Hf2GeSiO8 (Cmm2), [001]–[100] shear strain: +5.4% / r2SCAN / hole eff. mass (directional harmonic avg.): 2.049 m0 / E_strain: 12.14 meV/atom / τ_shear: 6.938 GPa
Sn3Ge4Si5 (P3m1), -1.5% (0001) biaxial strain / PBE / E_strain: 5.328 meV/atom / average in-plane stress (tensile positive): -2.278 GPa
orthorhombic arsenic, uniaxially strained by +1.5% along [001] / LDA / density of states N(E) averaged over approximately EF ± 0.2 eV: 0.096 states/eV per atom / E_strain: 0.475 meV/atom / applied uniaxial stress (σ > 0 for tension): 0.486 GPa
ScSrB4C4 (P4/m) / PBE+SOC / density of states N(E) averaged over approximately EF ± 0.2 eV: 0.119 states/eV per atom
vanadium pentoxide (V2O5), free-standing 2D crystal, +1.5% uniaxial strain along the shortest lattice vector / PBE / resulting in-plane strain in the transverse direction: -1.117 %
bismuth monotelluride (BiTe) (P-3m1), +0.8% (0001) biaxial strain / PBE+D3(BJ) / E_strain: 0.840 meV/atom / average in-plane stress (tensile positive): 0.494 GPa
TiTa2NbC4 (Cmmm), -0.8% biaxial strain in the (001) plane / r2SCAN / density of states N(E) averaged over approximately EF ± 0.2 eV: 0.307 states/eV per atom
ScInN2 (R-3m) / PBEsol / low-frequency dielectric constant: 42.6